Simulation summary

a-In–Ga–Zn–O with cation ratio In:Ga:Zn = 5:1:6, In atom (bonded to 4 O; to 5 O without the defect; 2.40 Å from the defect) at an O vacancy (charge 0; the missing O was bonded to 1 In, 1 Ga and 1 Zn; nearest metals Ga at 1.5 Å, Zn at 1.7 Å, In at 2.4 Å, Zn at 3.2 Å and In at 3.7 Å) | r²SCAN (remark: not checked against measurements; a learned potential made the glass; with the core hole its sign may differ) | In 1s XPS binding energy shift (initial-state approximation) referenced to the mean of all In sites in the defect-free film: -0.11 eV | initial-state In 1s core-level binding energy shift relative to the same atom in the defect-free structure: 0.16 eV